Calculated properties

[DFT-PBEsol] tantalum chromium telluride Ta2CrTe6 (space group No. 12): density of states within about 0.2 eV of the Fermi level = 0.623 states/eV per atom, spin polarisation near the Fermi level = 14.11 %, largest spin moment on one atom = 3.325 μB
[DFT (LDA)] Pt-Pd-Co compound Pt3PdCo4 (space group No. 99), non-spin-polarized: density of states within about 0.2 eV of the Fermi level = 2.321 states/eV per atom
[DFT-PBEsol] gadolinium palladium silicide GdPd2Si2 (space group No. 139), -4.5% axial strain in the [001] direction: density of states within about 0.2 eV of the Fermi level = 0.472 states/eV per atom, spin polarisation near the Fermi level = -12.50 %, largest spin moment on one atom = 7.010 μB, energy relative to the unstrained cell = 13.10 meV/atom, uniaxial stress, positive in tension = -5.433 GPa
[DFT-HSE06] Pt-Zn-Ga compound Pt2ZnGa2 (space group No. 164): density of states within about 0.2 eV of the Fermi level = 0.246 states/eV per atom, shear modulus (Hill average) = 51.11 GPa, Young's modulus (Hill average) = 137.6 GPa, elastic constant C11 = 208.8 GPa, elastic constant C12 = 96.15 GPa, elastic constant C13 = 117.6 GPa
[DFT-HSE06] As1 Cu3 Se4 (space group No. 215): density of states within about 0.2 eV of the Fermi level = 0.139 states/eV per atom
[DFT-PBEsol] Ir-Ni-Cu-Al compound IrNi4CuAl4 (space group No. 8), biaxially strained by -3% in the (100) plane: density of states within about 0.2 eV of the Fermi level = 0.348 states/eV per atom, energy relative to the unstrained cell = 23.70 meV/atom, mean in-plane stress, positive in tension = -11.00 GPa
[DFT-r2SCAN] Ir6NiRu (space group Cmmm), -1.2% biaxial strain in the (001) plane (remark: doubtful: the average over energy may be far from the value at the Fermi level itself, and can even change the other way): density of states within about 0.2 eV of the Fermi level = 1.080 states/eV per atom
[rev-vdW-DF2] Mo1 Se3 Sn2 Te3 (space group No. 156): density of states within about 0.2 eV of the Fermi level = 0.389 states/eV per atom
[DFT-r2SCAN] Co2 Ga2 Ir1 Mn2 Pd1 (space group No. 115), biaxially strained by +1.2% in the (001) plane: density of states within about 0.2 eV of the Fermi level = 0.344 states/eV per atom, spin polarisation near the Fermi level = 15.23 %, largest spin moment on one atom = 3.584 μB, energy relative to the unstrained cell = 2.355 meV/atom, mean in-plane stress, positive in tension = 2.465 GPa
[DFT-r2SCAN] chromium iron hydride CrFeH (space group No. 51), biaxially strained by +1.5% in the (100) plane: density of states within about 0.2 eV of the Fermi level = 0.745 states/eV per atom, mean in-plane stress, positive in tension = 8.481 GPa
[BEEF-vdW] Sr-Y-Mg-Pt compound SrYMg4Pt2 (space group No. 38), -1% axial strain in the [100] direction: density of states within about 0.2 eV of the Fermi level = 0.600 states/eV per atom
[DFT-PBEsol] hafnium silver silicide HfAgSi2 (space group No. 129), at the lattice parameters of HfCuSi2: density of states within about 0.2 eV of the Fermi level = 0.339 states/eV per atom, shear modulus (Hill average) = 100.3 GPa, Young's modulus (Hill average) = 257.6 GPa, elastic constant C11 = 310.2 GPa, elastic constant C12 = 195.5 GPa, elastic constant C13 = 133.1 GPa